The (Re$_{Pt}$–V$_{Pt}$) defect complex in fcc Pt (in the lowest form on its migration path) was studied in RPBE (remark: the same calculation in PBEsol missed its lab check), where its lowest principal value of the elastic dipole (positive if it expands the crystal) equals -12.5 eV, its middle principal value of the elastic dipole (positive if it expands the crystal) equals -11.6 eV and its highest principal value of the elastic dipole (positive if it expands the crystal) equals -11.6 eV.
The point defect P$_{O}$ in rhombohedral YOF was studied in r²SCAN, where its Bader charge of the P atom (defect charge +7) equals 3.90 e.
Within rev-vdW-DF2//r2SCAN+rVV10, the reaction O-GaMe2* + glycol → O-GaMe(OCH2CH2OH)* + CH4 (co-reactant's ligand exchange; following O-H* + GaMe3 → O-GaMe2* + CH4; the grafted Ga is bonded to one O and one OH of the surface) on low-cristobalite SiO$_2$(101) carrying 4.9 single (Q³) SiOH groups per 100 Å² (1.63 nm² cell) (remark: not checked against measurements) is found to have a reaction energy (from the separated reactants to the separated products) of -0.78 eV, a reaction energy (from the separated reactants to the separated products, at the best site found) of -1.48 eV, a reaction energy (from the separated reactants to the adsorbed products, before desorption) of -0.97 eV and a desorption energy of the gaseous product of 0.20 eV.
Within rev-vdW-DF2, the band of the antisymmetric C-H stretch of CH3 bonded to Si (6 modes per cell) at the reacting site after the step N-H* + SiMe3(NMe2) → N-SiMe3* + HNMe2 on aminated monoclinic HfO2(001), with 3.8 bridging NH2 and 3.8 bridging OH per nm² (1.1 nm² cell) (remark: the product may have lower forms) is found to have a mean length of the stretching bonds of 1.103 Å.
Within r²SCAN, a Zn atom (neighbours O at 1.96, 1.98 and 2.05 Å; H at 1.58 Å; nearest metal Zn at 2.87 Å; 1.58 Å from the defect) at interstitial H (charge -1; as H on metal; nearest metals Zn at 1.6 Å, In at 2.2 Å, Zn at 2.6 Å, Ga at 2.7 Å and Ga at 3.1 Å) in amorphous In-Ga-Zn oxide (In:Ga:Zn = 1:3:6) (remark: not checked against measurements; a learned potential made the glass; usually not the lowest form at this charge; includes a lasting rearrangement of the glass; without the cell's charged background, about 0.2 eV higher per unit of positive charge; with the core hole its sign may differ) is found to have an initial-state Zn 1s binding-energy shift (relative to its element's mean in the defect-free film) of 0.47 eV and an initial-state Zn 1s binding-energy shift (relative to the same atom without the defect) of 0.15 eV.
Within r²SCAN, the O atom (of those within 4 Å) whose 1s level changes most at an O vacancy holding one H (charge +1) in amorphous InGaO_x (In/Ga = 1/2) (remark: such values missed their lab check; a learned potential made the glass; some sites aren't minima in HSE06; some sites include a lasting rearrangement of the glass) is found to have a size of the quadrupole coupling C_Q of ¹⁷O (mean over 24 sites) of 4.85 MHz, a size of the quadrupole coupling C_Q of ¹⁷O (lowest of 24 sites) of 2.15 MHz, a size of the quadrupole coupling C_Q of ¹⁷O (highest of 24 sites) of 6.72 MHz, a scatter (1σ) of the size of the quadrupole coupling C_Q of ¹⁷O (over 24 sites) of 1.29 MHz, a size of the quadrupole coupling C_Q of ¹⁷O (mean over the 6 sites where it's bonded to 3 Ga) of 5.49 MHz and a size of the quadrupole coupling C_Q of ¹⁷O (mean over the 3 sites where it's bonded to 2 In and 1 Ga) of 5.55 MHz.
The (La$_{Al}$–Cu$_{i}$) defect complex in alpha-Al$_2$O$_3$ (space group R-3c) (charge +3, spin 1, about C1 symmetry, nucleus: O with 1 Cu at 1.92 Å and 4 Al at 1.93 to 2.14 Å, 1.92 Å from the atom with the most spin) was studied in PBEsol on HSE06 geometries (remark: the sign means little, as η is near 1), where its quadrupole coupling eQVzz/h of ¹⁷O equals -3.29 MHz.
Within LAK + Landauer transport, W substituting for Al at the Σ11 (113)[1-10] symmetric tilt grain boundary of L1₂ Al$_3$Sc (1.81 solute atoms per nm²) (remark: the same calculation in r2SCAN missed its lab check on pure metals' clean boundaries; may not be converged) is found to have a specific resistance added to the clean boundary's of -0.14 fΩ m², a specific resistance of 1.64 fΩ m², a mean electron reflection probability of 48.3 % and a Landauer conductance per area of 0.2950 ×10¹⁵ S/m².
Within HISS, interstitial O in amorphous In-Ga oxide (In:Ga = 1:1) (at a site where it rests at charge 0 as a peroxide ion, with O bonded to Ga at 1.89 Å, In at 2.21 Å, and O bonded to In at 2.15 Å, Ga at 2.27 Å, In at 2.37 Å) (remark: a learned potential made the glass; not checked against measurements, and a related check on crystals missed; one site in one model) is found to have a transition level below conduction band (0/-2) of 1.62 eV and a transition level above valence band (0/-2) of 1.93 eV.
the surface step TaI_ads → Ta_ads + I_ads on Al$_3$Ta(110) (Al-terminated) with 9.3 C per nm² preadsorbed (1.4 nm² cell) was studied in RPBE//rev-vdW-DF2 (remark: the layer has a lower arrangement that the search missed; the surface itself rearranges; counts from the reactant's rearranged layer; the search may have missed a lower arrangement of the layer; may include a further rebuilding of the surface), where its energy of the transition state less that on the clean surface, both relative to the gas equals -2.18 eV.
SiI$_2$* → SiI* + I* on Si-terminated NbSi$_2$(10-12) with 15.6 Si/nm² preadsorbed (1.53 nm² cell) was studied in optB88-vdW//rev-vdW-DF2 (remark: the same calculation in rev-vdW-DF2 missed its lab check on clean surfaces' barriers; the layer has a lower arrangement that the search missed; the surface itself rearranges; the layer is metastable; the clean surface's value is doubtful), where its energy of the transition state less that on the clean surface, both relative to the gas equals -0.58 eV.
Within r2SCAN+rVV10, initially bare monoclinic WO3(001), after replacing 1.8 O per nm² by 2 Cl each (1.08 nm² cell) (remark: from a provisional projection) is found to have a mean Cl-W ICOHP (added Cl bonded to 1 W) of -5.02 eV and a mean Cl-W bond order ICOBI (added Cl bonded to 1 W) of 0.85.